DFT results

CuNbO3 in #14, +2% biaxial strain in the (001) plane by DFT-PBEsol -> median optical excitation energy 3.136 eV, strain energy per atom 6.216 meV/atom, avg. in-plane stress (+ = tension) 4.720 GPa
AgAlO2 in #33, +1% uniaxial strain along [010] by DFT-PBEsol -> median optical excitation energy 6.954 eV, strain energy per atom 0.363 meV/atom, uniaxial normal stress (compression negative) 0.964 GPa
TiGeO4 in #119 by DFT-HSE06 -> median optical excitation energy 8.743 eV
cinnabar-type HgSe, +1.2% shear strain between [11-20] and [1-100] by rev-vdW-DF2 -> median optical excitation energy 2.928 eV, strain energy per atom 0.179 meV/atom, shear stress τ 0.180 GPa